First-principles data

When a neutral He interstitial in VBr₂ (vanadium dibromide) (No. 164) (27-atom cell) is calculated with PBEsol+DMFT (remark: not the ground state), the largest lasting magnetic moment of any d shell in the paramagnetic regime is 2.991 Bohr magnetons and the maximum equal-time d-shell moment is 3.076 Bohr magnetons.
We ran HSE06 on a neutral Cs vacancy in Cs2PbF6 (P-3m1) (27-atom cell, from the pure elements) (remark: doubtful: it includes the strain energy of another functional's geometry) and found that its defect formation enthalpy ΔH_f is 8.39 eV.
When a Si-on-Ga substitution (site 2 of 3) in In₃Ga₃PAs₅ (No. 8) (1 in 9) is calculated with TASK, the computed widest DOS gap near the Fermi level E_F is 0.899 eV and the computed energy gap between occupied and unoccupied states is 0.000 eV.
When Hg₃Se₂Te (No. 157) is calculated with BEEF-vdW (remark: doubtful: it includes the strain energy of another functional's geometry), the ΔE_f is -0.04 eV per atom.
When a Rb₂PdH₂(001) slab (No. 139) (6.3 Å film) is calculated with r2SCAN+rVV10+SOC, the surface formation energy is 0.17 J/m2.
When an Au₃Cu₂(001) slab (No. 71) (15.0 Å film) is calculated with TM, the D(E) averaged from about 0.2 eV below to about 0.2 eV above E_F is 0.306 states/eV per atom.
We ran r2SCAN on a neutral vacant N site (site 1 of 2) in In₇N₂PAs₄ (No. 44) (28-atom cell, from the pure elements) and found that its defect formation enthalpy ΔH_f is 0.26 eV.
When TiVGe (Pnma) is calculated with PET-MAD-S 1.6 (machine-learned potential), the ΔE_f is -0.63 eV per atom.